Simulation summary

Q: What does r²SCAN+rVV10 give for HgIn$_2$SeTe$_3$ (P1, No. 1)?
A: The theoretical band gap is 0.9 eV.

Task: estimate the rVV10 result for TiMnTe$_4$ (P$\bar{3}$m1, No. 164) (+0.75% shear strain between [11-20] and [0001]).
Answer: magnetic moment 0.5 μ_B/atom

Q: What does HSE06 give for Ag2PbI4 (C2/m)?
A: The theoretical band gap is 3.1 eV.

Task: estimate the PBEsol+D3 result for Cu2AlTlSe4 (I-4).
Answer: theoretical band gap 0.0 eV

Task: estimate the r²SCAN+rVV10 result for Pb$_6$CdS$_7$ (I4/mmm, No. 139).
Answer: CBM effective mass 0.26 m_0

Q: What does r2SCAN give for Pb$_2$ZnSnSe$_4$ (P2/m, No. 10)?
A: The ρ is 7.272 g/cm3, the nearest-neighbor distance averaged over all atoms is 2.881 Å, the a-axis length is 7.230 Å, the unit cell dimension b is 4.179 Å, the unit-cell edge length c is 7.314 Å and the conventional unit cell angle β is 109.1 degrees.

Q: What does PBEsol give for BeCd$_3$S$_2$Te$_2$ (Cm, No. 8)?
A: The K$_0$ is 53 GPa.

Task: estimate the HSE06+D3 result for BiTeF (P3m1, No. 156) (remark: without LO-TO splitting).
Answer: highest-frequency Γ mode without LO–TO splitting 173 cm^-1

Task: estimate the PBEsol result for InGa$_5$AlSb$_7$ (R3m, No. 160).
Answer: volume 29 Å^3/atom

Q: What does PET-MAD-S 1.6 (machine-learned potential) give for Zn$_2$ZrO$_4$ (Fd$\bar{3}$m, No. 227)?
A: The K$_0$ is 167 GPa.

Task: estimate the PET-MAD-S 1.6 (machine-learned potential) result for ordered NbW$_{0.5}$Mo$_{0.5}$ (C2/m, No. 12).
Answer: K$_0$ 162 GPa

Q: What does BEEF-vdW give for AgIn2NiBi2 (F222)?
A: The D(E) averaged from about 0.4 eV below to about 0.4 eV above E$_F$ is 0.532 states/eV per atom.

Q: What does PBEsol give for In3AlSb2As2 (C2)?
A: The K$_0$ is 51 GPa.

Q: What does HSE06 give for MgNbCu4 (F-43m) (on the lattice of MgZrCu4)?
A: The theoretical band gap is 0.0 eV.

Task: estimate the HSE06 result for barium aluminum niobate (Fm$\bar{3}$m, No. 225).
Answer: theoretical band gap 4.5 eV

Task: estimate the M05-2X result for ordered Si$_{0.5}$Ge$_{0.5}$ (P3m1, No. 156) (+4.5% biaxial strain in the (0001) plane).
Answer: theoretical smallest valence-to-conduction band gap at the same k-point 1.978 eV